Simulation summary

[r²SCAN on r²SCAN+rVV10 geometries] hydroxylated monoclinic HfO2(-111), with 2.3 terminal OH and 2.3 bridging OH per nm², surface O atom (bonded to H and Hf, and to Si of the adsorbate; accepting an H bond from O; level with the adsorbate-free surface's top heavy atom) beside intact adsorbed SiH3(NMe2), coverage 0.76 per nm²: Bader charge on O in the ground state = -1.39 e, Bader charge on O in the core-hole state, including the charge of the hole = -0.86 e
[r²SCAN on r²SCAN+rVV10 geometries] pristine monoclinic ZrO2(-111), surface O atom (bonded to 3 Zr, and to O of the adsorbate; 0.6 Å below the adsorbate-free surface's top heavy atom) beside adsorbed atomic O, coverage 0.75 per nm²: Bader charge on O in the ground state = -0.78 e
[r²SCAN] α-Al2O3 [R-3c], Ca on Al's site next to Si on Al's site, charge -2, atom: O with 1 Si at 1.67 Å, 2 Al at 1.83 to 2.02 Å and 1 Ca at 2.13 Å, 1.7 Å from the defect: ground-state Bader charge of O = -1.65 e, change in O Bader charge relative to the perfect crystal = 0.02 e